Calculated properties

H4GeNCl3 (R3) | vdW-DF2 (remark: without LO-TO splitting) | top zone-centre optical mode: 3290 1/cm
Ba2Mg2As2O (I4/mmm) | DFT (PBEsol) | lowest Γ-point phonon frequency excluding acoustic modes (imaginary reported as negative): 69.31 1/cm
Cd2ZnSe2Te (I-4m2) | PET-OMAD-S+D3(BJ) (machine-learned potential) | maximum zone-centre vibrational frequency of the computational cell: 205.0 1/cm
Ge3S2Se2Te2 (P3m1), at the lattice parameters of Sn3S2Se2Te2 | vdW-DF-cx | D(E) averaged from about 0.2 eV below to about 0.2 eV above EF: 0.465 states/eV per atom
HfMoZrCN2 (Cmcm) | r2SCAN meta-GGA | V/N: 12 Å3/atom
KLi2F3 (Immm), biaxial ε∥ = +0.8%, (010) plane | HISS | calculated Eg (direct): 10.61 eV | strain energy per atom: 0.375 meV per atom | ⟨σ∥⟩ (tension positive): 0.643 GPa
CaPtAs2O8 (C2/m), biaxial ε∥ = +1%, (001) plane | r2SCAN meta-GGA | calculated energy gap: 1.9 eV
Ni8Ga (I4/mmm) | r2SCAN meta-GGA | magnetization M: 0.5 μB/atom